Calculated properties

| formula | space group | system | theory | remark | result |
|---|---|---|---|---|---|
| Ga₂AlPAs₂ | Cm, No. 8 | +1% equibiaxial strain in (001) | DFT (PBEsol) | - | d_max from Ga to its first coordination shell 2.469 Å; (001) out-of-plane strain -0.757 % |
| Pb₂SSe | R3m, No. 160 | - | PET-OMat-S (machine-learned potential) | doubtful: it relaxed to a cell whose proportions differ from the given one's by over 8% | average volume per atom 37 Å³ per atom |
| InAlSb₂ | P4̄m2, No. 115 | +2% equibiaxial strain in (110) | GW (G₀W₀@PBE) | - | computed band gap 0.8 eV |
| Nb₃Mo₃CuAl | R3, No. 146 | - | DFT (PBE) | - | electronic density of states near the Fermi level (within about 0.2 eV) 1.017 states/eV per atom |